Calculated properties

compound & symmetry & system & measured & theory & calculated energy gap [eV] \\
\hline
Sc-Ni-Ga compound Sc$_{6}$NiGa$_{5}$ & Cmmm & (010) facet, thickness t = 13.9 Å & - & DFT-HSE06 & 0.00 \\
silver bismuth telluride Ag$_{5}$BiTe$_{6}$ & C2/m & - & - & r2SCAN+SOC & 0.00 \\
Cd2MgZn5Te8 & Cm & - & - & RS-DDH & 1.83 \\
strontium gallium oxide Sr$_{3}$GaO & Pm$\bar{3}$m & - & - & HSE12 & 0.00 \\
La-Y-Al compound LaY$_{5}$Al$_{4}$ & P4/mmm & (110) facet, thickness t = 10.0 Å & - & DFT-r2SCAN & 0.00 \\
Co-Ni compound CoNi$_{4}$ & I4/m & (110) facet, thickness t = 7.8 Å & - & DFT-HSE06 & 0.00 \\
AuCd-type NbPt & - & (100) facet, thickness t = 9.2 Å & bulk NbPt (phase not stated): band gap 0 eV (a metal, no gap) & DFT-HSE06 & 0.00 \\
YScFe$_{2}$CGe$_{2}$ & Cm & (010) facet, thickness t = 7.7 Å & - & DFT-HSE06 & 0.00 \\